1. tetragonal La₄GeS₃ (I4/mmm): r²SCAN+rVV10 N(EF) 0.37 per eV per atom
2. tetragonal Sc₂Ni₃PtSi₄ (P-4m2): r2SCAN meta-GGA N(EF) 0.37 per eV per atom